1. Cd2Pb2SbPAs2 (space group #1): PET-OMAD-S (machine-learned potential) energy of formation 0.1 eV/atom
2. FeCo2Ni (space group #10): SCAN+rVV10 volume 11 Å³/atom
3. Ag2Se (space group #63): OFR2 mean electron mass 0.22 m_e; vs measured: Ag2Se (P212121): electron mass 0.32 m_e
4. RhPd5 (space group #65): BLYP density of states within about 0.2 eV of the Fermi level 2.061 states/eV per atom
5. MgZrGa6 (space group Cm): r2SCAN calculated band gap 0.0 eV
6. SnSi8C (space group R3m), -2.4% uniaxial strain along [11-20]: PBEsol volume 19 Å³/atom
7. InAlPAs (space group #156), -3% uniaxial strain along [1-100]: r2SCAN calculated smallest direct gap 1.166 eV
8. Ir7Sn (space group #225), +0.8% uniaxial strain along [110]: MVS density of states within about 0.2 eV of the Fermi level 0.653 states/eV per atom